Calculations on CaRu$_{2}$Si$_{2}$Sr in P4mm with r²SCAN yield an average imaginary part of the interband relative permittivity (800–2500 nm) of 24. With r²SCAN, we obtain for Ba$_{3}$BiSn$_{4}$ in I4/mcm an average imaginary part of the interband relative permittivity (800–2500 nm) of 23. Calculations on GeTeTi in P4/nmm with r2SCAN+rVV10 yield an average imaginary part of the interband relative permittivity (800–2500 nm) of 16. Calculations on Zr4MoZn3 in P4/mmm with r²SCAN yield an average imaginary part of the interband relative permittivity (800–2500 nm) of 34. Calculations on GaIn$_{3}$Rh$_{3}$ in R-3m with r²SCAN yield an average imaginary part of the interband relative permittivity (800–2500 nm) of 46. Calculations on Ga$_{3}$LaSr in Cmcm with r²SCAN yield an average imaginary part of the interband relative permittivity (800–2500 nm) of 21. Calculations on GaHf$_{2}$N in R3m with r²SCAN yield an average imaginary part of the interband relative permittivity (800–2500 nm) of 23. With r²SCAN, we obtain for CP$_{2}$Ru$_{2}$Y$_{2}$ in C2/m an average imaginary part of the interband relative permittivity (800–2500 nm) of 23. With r²SCAN, we obtain for Ga$_{5}$Ir$_{6}$Sc in Cmmm an average imaginary part of the interband relative permittivity (800–2500 nm) of 25. With r²SCAN, we obtain for Ge$_{3}$Rh$_{2}$Y$_{3}$ in Cmcm an average imaginary part of the interband relative permittivity (800–2500 nm) of 27. Calculations on CoErIn$_{5}$ in P4/mmm with r²SCAN yield an average imaginary part of the interband relative permittivity (800–2500 nm) of 31. With r²SCAN, we obtain for Al$_{5}$AuCaPt in Imm2 an average imaginary part of the interband relative permittivity (800–2500 nm) of 27.